First-principles data

Task: estimate the DFT-LDA result for Pt2Ti2GeSi (space group P-4m2).
Answer: atomic volume 17 Å3/atom

Task: estimate the PET-MAD-S 1.6 (machine-learned potential) result for InGaSbBi (space group R3m) (4 + 4 superlattice).
Answer: atomic volume 34 Å3/atom

Task: estimate the SevenNet-l3i5 (machine-learned potential) result for Cu2Pt2RuCoTi2 (space group Pmmm) (1 + 1 superlattice).
Answer: atomic volume 14 Å3/atom

Q: What does MACE-MPA-0 (machine-learned potential) give for NbTaSc2O8 (space group P-1) (2 + 2 superlattice)?
A: The atomic volume is 12 Å3/atom.

Q: What does GGA-PBEsol give for AuPd (space group P-6m2)?
A: The atomic volume is 16 Å3/atom.

Task: estimate the PET-OMat-S (machine-learned potential) result for LiRbSe (space group P4/nmm).
Answer: atomic volume 27 Å3/atom

Task: estimate the r2SCAN meta-GGA result for WMoP2SbAs (space group Pm) (2 + 2 superlattice).
Answer: atomic volume 17 Å3/atom

Q: What does SevenNet-l3i5 (machine-learned potential) give for Ru2NbSc (space group Fm-3m)?
A: The atomic volume is 16 Å3/atom.